a free-standing (-101) film of 8 cation layers cut from monoclinic (P21/c) Hf0.5Zr0.5O2, Hf and Zr in alternate planes, at +1.5% biaxial strain, bare / r2SCAN+rVV10 (remark: this method missed its lab check) / cation layer 1–2 spacing change vs. bulk (layer 1 at surface, avg. of both sides) -12.5 % / cation layer 2–3 spacing change vs. bulk (layer 1 at surface, avg. of both sides) -6.2 % / cation layer 3–4 spacing change vs. bulk (layer 1 at surface, avg. of both sides) 1.7 % / cation layer 4–5 spacing change vs. bulk (layer 1 at surface, avg. of both sides) -4.3 %
a free-standing (011) film of 5 cation layers cut from polar orthorhombic (Pmn21) HfO2, indexed on a 3.4 × 5.1 × 3.8 Å cell, in-plane lattice relaxed, with areas as cut, bare, faces named by its polarization as cut / r2SCAN+rVV10 (remark: this method missed its lab check; the film left that phase as it relaxed, and what it became depends on the search) / cation interlayer relaxation Δd_1,2 vs. bulk (counted from the P+ surface) 3.9 % / cation interlayer relaxation Δd_2,3 vs. bulk (counted from the P+ surface) 3.6 % / cation interlayer relaxation Δd_3,4 vs. bulk (counted from the P+ surface) 3.6 % / cation interlayer relaxation Δd_4,5 vs. bulk (counted from the P+ surface) 3.9 %
a free-standing (112) film of 3 cation layers cut from tetragonal (P42/nmc) ZrO2, indexed on a 3.6 × 3.6 × 5.2 Å cell, bare, held to its symmetry / r2SCAN+rVV10 (remark: this method missed its lab check; keeps its phase only while its symmetry is held) / cation layer 1–2 spacing change vs. bulk (layer 1 at surface, avg. of both sides) -6.3 %